Computed values

CrGeSe₃ in R3̄, for T = 600 K; r2SCAN+rVV10; lattice thermal conductivity along the a axis: 9.2 W m⁻¹ K⁻¹; lattice thermal conductivity κl in the b direction: 9.2 W m⁻¹ K⁻¹; κL along c: 1.0 W m⁻¹ K⁻¹
Ag₂In₂Se₆Si in Cc; HSE06 + SOC; undoped electrical conductivity over relaxation time along the best-conducting direction at 900 K: 0.0010 ×10¹⁸ per Ω m s; intrinsic conductivity per relaxation time σ/τ at 900 K along the second most conductive axis: 0.00095 ×10¹⁸ per Ω m s; σ/τ (no doping, third principal direction, T = 900 K): 0.00092 ×10¹⁸ per Ω m s
Sr4GeS5 in I4; r2SCAN and r2SCAN+rVV10 (remark: has imaginary modes); electronic part of the relative permittivity (εel): 5.18; refr. index: 2.28; birefringence Δn: 0.094; optical reflectivity at photon energies below Eg: 0.152; high-frequency polarizability α∞: 36.5 Å³ per formula unit; highest polar LO phonon frequency: 319 cm^-1
VBr2 in P-3m1; r2SCAN+U+rVV10; mean phonon frequency ⟨ω⟩ for V atoms: 196 cm^-1; mean phonon frequency ⟨ω⟩ for Br atoms: 125 cm^-1